DFT results

compound & symmetry & system & theory & remark & result & measured \\
\hline
C15 NbCr$_{2}$ & - & - & DFT (PBEsol) & - & lattice parameter along the a axis 6.869 Å & a = 6.99 Å (MgCu2 type) \\
indium fluoride (InF$_{3}$) & R$\bar{3}$c, #167 & (11$\bar{2}$0) face, film 10.8 angstroms in thickness & r²SCAN+D4 & - & electron affinity 6.33 eV & - \\
MgSn$_{2}$ZnO$_{4}$ & Cmmm, #65 & - & r²SCAN+rVV10 & - & calculated bandgap energy 0.00 eV & - \\
HfZrN$_{2}$ & P4/mmm, #123 & neutral Zr on the Hf site, -0.8% biaxial strain in the (001) plane, 32-atom supercell & DFT (PBE) & - & DOS within ~0.4 eV of E$_{F}$ 0.296 states/eV per atom & - \\
W$_{3}$TeSe$_{5}$ & - & ultrathin sheet & Stillinger-Weber (force field) & doubtful: the cell and its end members may not have kept one structure & mixing energy relative to isostructural WTe$_{2}$ and WSe$_{2}$ sheets 12.70 meV per atom & - \\
TiTaCN & R3m & - & SevenNet-0 (machine-learned potential) & - & volume per atom 10.5 Å³/atom & - \\
Ga2TeSe & R3m & sheet, 1 layer & DFT (PBE) & - & direction-averaged hole mass m$_{h}$ (harmonic mean) 0.191 m_0 & - \\
AgNaTiO$_{3}$ & C2/c, #15 & - & SevenNet-0 (machine-learned potential) & - & ΔE$_{f}$ -1.95 eV per atom & - \\